DFT results

adsorbate-free (111) surface of CoSi2 with Si/Co/Si as its top three atomic layers, surface Co atom (bonded to 7 Si, and to Al of the adsorbate; 0.6 Å below the adsorbate-free surface's top heavy atom; one of 3 alike) beside reacted AlMe3 (split into CH3Al (on Co and Si) and 2 × CH3 (on Si)), at a coverage of 0.91/nm²
functional: r2SCAN ΔSCF on r2SCAN+rVV10 geometries
remark: its lab check passed, but had no case like this; other products may be lower
Co 2p3/2 binding energy shift relative to the substrate peak: -0.32 eV
Co 2p3/2 core-level shift excluding final-state screening, relative to the same line of the substrate: -0.18 eV
final-state term of ΔEB(Co 2p3/2) relative to the substrate peak: -0.14 eV

pristine Co(0001), surface Co atom (bonded to 9 Co, and to C of the adsorbate; level with the adsorbate-free surface's top heavy atom; one of 5 alike) beside reacted Pt(MeCp)Me3 (split into C7H10Pt (on Co) and 2 × CH3 (on Co)), at a coverage of 1.19/nm²
functional: PBEsol ΔSCF on r2SCAN+rVV10 geometries
remark: its lab check passed, but had no case like this; other products may be lower; about the mean of a spin-split line
Co 2p3/2 binding energy shift relative to the substrate peak: -0.13 eV